Simulation summary

r²SCAN+rVV10 predicts that NaCl-type radium sulfide has a volume of 35.7 Å³ per atom. DFT-HSE06 gives rhombohedral CsBiIn2Br6 in R3, #146 an energy of formation of -1.05 eV per atom. rSCAN gives tetragonal Mg2Sc2Ni in I4/mmm, #139 (+2% biaxial (001) strain at constant perpendicular cell length) a density of states within about 0.2 eV of the Fermi level of 0.513 states/eV per atom. DFT-PBEsol gives tetragonal Ba2TaSnO6 in P4/mmm, #123 a lattice constant a of 4.137 Å, a lattice constant c of 8.397 Å, a density of 7.746 g/cm³ and a mean distance to the nearest neighbour of 2.204 Å. MACE-MPA-0 (machine-learned potential) predicts that Sc3PtIn2 in P4/mmm (remark: without LO-TO splitting) has a top optical phonon of 211 cm⁻¹. mBJ predicts that rhombohedral AgSiP in R3m, #160 has a computed band gap of 1.30 eV. rev-vdW-DF2 gives hexagonal HfTe2 (hafnium ditelluride) in P6_3mc, #186 ((0001) biaxial strain, ε = -1%) a volume of 30.0 Å³ per atom. SevenNet-l3i5 (machine-learned potential) predicts that trigonal InAl5As3Bi3 in P3m1, #156 (lattice parameters set to InAl5As3Sb3 values) has a lowest optical phonon at the zone centre (negative if imaginary) of 18.28 cm⁻¹. DFT (LDA) gives orthorhombic Zn2OS in Pmmn, #59 an energy of formation of -1.06 eV per atom. DFT-PBEsol gives rhombohedral NaAsS2 in R-3m, #166 (remark: without LO-TO splitting) a top optical phonon of 289 cm⁻¹. DFT-r2SCAN predicts that monoclinic SrGeAs2O8 in C2/m, #12 (lattice parameters set to BaGeAs2O8 values) has a mean distance from the Sr site to its 10 nearest neighbours of 2.908 Å. DFT-PBEsol predicts that Rb2AuCl in Fm-3m has a computed smallest direct gap of 3.448 eV. rVV10 predicts that monoclinic Pd8SnGe in C2/m, #12 has a density of states within about 0.2 eV of the Fermi level of 0.455 states/eV per atom. DFT-PBEsol gives orthorhombic YBi3O4Se2 in Amm2, #38 ((001) biaxial strain, ε = -1%) a static permittivity of 59.3. MACE-MPA-0 (machine-learned potential) predicts that trigonal MgZn5O6 in P-3m1, #164 (-0.5% [0001] uniaxial strain) has an energy relative to the unstrained cell of 0.187 meV/atom and a uniaxial stress, positive in tension of -1.190 GPa. rSCAN predicts that Ni2InSn in Cmcm (remark: doubtful: it includes the strain energy of another functional's geometry) has an energy of formation of -0.06 eV per atom.